Calculated properties

rev-vdW-DF2 gives WMo₃SeTe₇ [P3m1, trigonal] a directionally averaged hole effective mass (harmonic mean) of 1.331 m₀.
LDA predicts that ScGa2AlO6 [Cm] (remark: doubtful) has a directionally averaged hole effective mass (harmonic mean) of 5.042 m₀.
GGA-PBEsol predicts that WMoO₆ [P2₁, monoclinic] (ε_[100] = +0.75%, uniaxial) (remark: doubtful: the cells may differ in a second way, such as a distortion that only some of them made, so their differences needn't come from the stated change) has a directionally averaged hole effective mass (harmonic mean) of 1.647 m₀ and an E_strain of 0.174 meV atom⁻¹.
rSCAN predicts that NaAgCl₂ [P3̄m1, trigonal] (remark: doubtful) has a directionally averaged hole effective mass (harmonic mean) of 1.509 m₀.